Computed values

Calculations on the etch step *Ga + *NH2 + HF(g) + H2O(g) → *Ga-F + H2O(g) + NH3(g) (HF turning NH2 into NH3, with H2O as the proton's relay) on GaN(0001) (0.75 ML NH2 + 0.25 ML NH3, occupying all Ga top sites) (surface unit cell of 1.05 nm²) with rev-vdW-DF2//r2SCAN+rVV10 (remark: not checked against measurements; includes a rearrangement after desorption; the polar slab has an unscreened field) yield a desorption energy of both gaseous products of -1.27 eV.
With HSE06-D3(BJ)//r2SCAN+rVV10, we obtain for the etch step *Ga + *OH + HF(g) + NH3(g) → *Ga-F + H2O(g) + NH3(g) (HF turning OH into H2O, with NH3 as the proton's relay) on Ga2O3(010) (β phase) with a hydroxylated surface of 5.8 terminal and 5.8 bridging OH per square nanometre (1.37 nm² supercell) (remark: not checked against measurements; a better way to the gas may need less) a desorption energy of both gaseous products of 2.03 eV.
With rev-vdW-DF2//r2SCAN+rVV10, we obtain for the etch step *Ga + *OH + HCl(g) + H2O(g) → *Ga-Cl + H2O(g) + H2O(g) (HCl turning OH into H2O, with H2O as the proton's relay) on GaAs(110):OH,H (one OH per top Ga, one H per top As) (surface unit cell of 1.35 nm²) (remark: not checked against measurements; a better way to the gas may need less; the surface is metastable, as it has a lower form) a desorption energy of both gaseous products of 1.25 eV.
Calculations on the etch step (*NH)Si(CH3)3 + HF(g) + H2O(g) → *NH2 + H2O(g) + SiF(CH3)3(g) (HF breaking the last Si-N back bond, with H2O as the proton's relay) on α-cristobalite SiO2(101) with 4.9 single silanols per nm² (1.63 nm² cell) with RPBE//r2SCAN+rVV10 (remark: not checked against measurements; a better way to the gas may need less) yield a desorption energy of both gaseous products of 0.17 eV.